Computed values

RPBE//rev-vdW-DF2 gives Al(CH3) adsorbed on Al/Ni-terminated NiAl(110) precovered with 6.4 CH per nm² (0.94 nm² cell) (remark: the same calculation in rev-vdW-DF2 missed its lab check on clean surfaces; the layer has a lower arrangement that the search missed) a formation energy (against Al(s), CH4(g) and H2(g)) of -0.24 eV and a change in adsorption energy from the clean surface (positive if weaker) of -0.19 eV.
r2SCAN+rVV10//rev-vdW-DF2 predicts that Ir(cyclo[C(CH₂)CHCHCHCH])(ads) on iridium (111) (remark: the same calculation in rev-vdW-DF2 missed its lab check) has a formation energy (against Ir(s), CH4(g) and H2(g)) of 6.42 eV.
DD-PBE0 predicts that an O vacancy holding one H in amorphous In-Zn oxide (In:Zn = 1:2) (mean over sites, Fermi level at the conduction band minimum, against ½O2 and ½H2) (remark: a learned potential made the glass; not checked against measurements) has a formation energy (charge +1) of 2.86 eV.
r2SCAN+rVV10//rev-vdW-DF2 predicts that adsorbed CH₃NHCH₂CH₂ on Ni/Si-terminated NiSi(111) (remark: the same calculation in rev-vdW-DF2 missed its lab check) has a formation energy (against CH4(g), NH3(g) and H2(g)) of 1.05 eV.
DD-PBE0 predicts that substitutional F on the O site in amorphous In-Ga-O (In:Ga = 1:2) (at an O site originally bonded to Ga at 1.89 Å, Ga at 2.10 Å, In at 2.21 Å, In at 2.24 Å, Fermi level at the conduction band minimum, against ½F2 and ½O2) (remark: a learned potential made the glass; not checked against measurements; one site in one model) has a formation energy (charge +1) of -0.58 eV.
rev-vdW-DF2 gives Al(acac)(CH3) adsorbed on Al/Rh-terminated RhAl(110) (acac: acetylacetonate) (remark: this method missed its lab check) a formation energy (against Al(s), CH4(g), H2O(g) and H2(g)) of 2.18 eV.
HISS predicts that oxygen vacancy near the a-ZrO₂/a-Al₂O₃ interface (0.9 Å into the amorphous Al2O3 from interface 1, at a site bonded to 2 Al + 1 Zr, Fermi level at the VBM of amorphous ZrO2, against O2 molecules) (remark: one site in one model; includes a wider rearrangement of the stack; not converged with the cell's size; not checked against measurements) has a formation energy (charge +1) of 2.33 eV and a formation energy (charge 0) of 6.64 eV.
optB88-vdW//rev-vdW-DF2 predicts that Cu(hfac) adsorbed on Al-terminated θ-CuAl2(001) (hfac: hexafluoroacetylacetonate) (remark: the same calculation in rev-vdW-DF2 missed its lab check) has a formation energy (against Cu(s), H2O(g), CH4(g), HF(g) and H2(g)) of 6.40 eV.
r²SCAN predicts that N on O's site in amorphous In-Ga-Zn oxide (In:Ga:Zn = 1:3:2) (at an O site originally bonded to Ga at 1.85 Å, In at 2.06 Å, In at 2.12 Å, Zn at 2.47 Å, Fermi level at the conduction band minimum, against ½N2 and ½O2) (remark: a learned potential made the glass; not checked against measurements, and a related check on crystals missed; a single hole may be bound too weakly; one site in one model) has a formation energy (charge 0) of 4.55 eV.
rev-vdW-DF2 predicts that CH₃C(CH)CH₃ adsorbed on the Ru(101̄1) surface (remark: this method missed its lab check) has a formation energy (against CH4(g) and H2(g)) of 1.98 eV.
RPBE//rev-vdW-DF2 predicts that SiHCH₃ adsorbed on the Cu(111) surface (remark: the same calculation in rev-vdW-DF2 missed its lab check) has a formation energy (against CH4(g), SiH4(g) and H2(g)) of 0.54 eV.
r²SCAN predicts that substitutional F at the O site in a-InGaZnO with In:Ga:Zn = 4:1:1 (at an O site originally bonded to Ga at 1.98 Å, In at 2.11 Å, In at 2.23 Å, In at 2.43 Å, Fermi level at the conduction band minimum, against ½F2 and ½O2) (remark: a learned potential made the glass; not checked against measurements; one site in one model) has a formation energy (charge +1) of -1.48 eV.
HISS predicts that an O vacancy near the interface of HfO2/SiO2 on Si(001) (1.6 Å into the amorphous HfO2 from interface 2, the first interface of SiO2 with HfO2, at a site bonded to 3 Hf, Fermi level at the VBM of Si, against O2 molecules) (remark: one site in one model; the defect moves or rebonds away from this site; not checked against measurements) has a formation energy (charge 0) of 5.80 eV.
rev-vdW-DF2 predicts that surface-bound SiF₃ on silicon-terminated Mo₅Si₃(110) (remark: this method missed its lab check) has a formation energy (against HF(g), SiH4(g) and H2(g)) of -4.69 eV.
r2SCAN+rVV10//rev-vdW-DF2 gives SiHN(CH₃)₂ adsorption on Ni-terminated δ-Ni₂Si(100), axes ordered b < a < c (remark: the same calculation in rev-vdW-DF2 missed its lab check) a formation energy (against CH4(g), NH3(g), SiH4(g) and H2(g)) of -0.30 eV.
rev-vdW-DF2 gives IrCl(CO)2 adsorbed on Al/Ir-terminated IrAl(110) (remark: this method missed its lab check) a formation energy (against Ir(s), CH4(g), H2O(g), HCl(g) and H2(g)) of 1.95 eV.
RPBE//rev-vdW-DF2 gives SiCl on Si-terminated tetragonal MoSi₂(112) with 14.5 preadsorbed O atoms per nm² (1.24 nm² cell) (remark: the same calculation in rev-vdW-DF2 missed its lab check on clean surfaces; the surface itself rearranges; the layer rearranges into a higher form than its reference, and a lower one may exist; the layer has a lower arrangement that the search missed; may include a further rebuilding of the surface) a formation energy (against SiH4(g), HCl(g) and H2(g)) of 0.48 eV and a change in adsorption energy from the clean surface (positive if weaker) of 1.09 eV.
rev-vdW-DF2 gives surface-bound MoO(OH) on silicon-terminated Mo₃Si(110) (remark: this method missed its lab check) a formation energy (against Mo(s), H2O(g) and H2(g)) of -1.36 eV.
optB88-vdW//rev-vdW-DF2 predicts that MoH(CO)₂ adsorbed on the Mo(110) surface (remark: the same calculation in rev-vdW-DF2 missed its lab check) has a formation energy (against Mo(s), CH4(g), H2O(g) and H2(g)) of 1.18 eV.
r²SCAN gives an O vacancy near the interface of Al2O3 on GaN(0001) (2.7 Å into the amorphous Al2O3 from interface 1, the Ga face, (0001), of GaN against Al2O3, at a site bonded to 3 Al, Fermi level at the VBM of GaN, against O2 molecules) (remark: one site in one model; a nearby site is lower; a lower state of another sort isn't counted; not checked against measurements) a formation energy (charge 0) of 6.61 eV.
DD-PBE0 predicts that an intact O₂ molecule in the interstitial space of amorphous In–Ga–Zn oxide (In/Ga/Zn = 5/1/3) (at a site beside a void where it rests at charge 0 as a triplet O2 molecule, with O bonded to Zn at 2.47 Å, In at 2.64 Å, and O bonded to Zn at 2.40 Å, Fermi level at the conduction band minimum, against O2 gas) (remark: a learned potential made the glass; not checked against measurements, and a related check on crystals missed; without dispersion; one site in one model) has a formation energy (charge 0) of 1.85 eV and a formation energy (charge -2) of -0.17 eV.
HSE predicts that F interstitial in amorphous In-Ga-Zn-O (In:Ga:Zn = 3:1:2) (mean over sites, Fermi level at the conduction band minimum, against ½F2) (remark: a learned potential made the glass; not checked against measurements) has a formation energy (charge -1) of -2.97 eV.
DD-PBE0 gives F_O in a-InGaZnO₄ (at an O site originally bonded to Ga at 1.83 Å, Ga at 1.85 Å, Zn at 1.96 Å, Fermi level at the conduction band minimum, against ½F2 and ½O2) (remark: a learned potential made the glass; not checked against measurements; one site in one model) a formation energy (charge +1) of 0.18 eV.
rev-vdW-DF2 predicts that CH3C adsorbed on N-terminated ε-TaN(10-11) (remark: this method missed its lab check) has a formation energy (against CH4(g) and H2(g)) of 0.82 eV.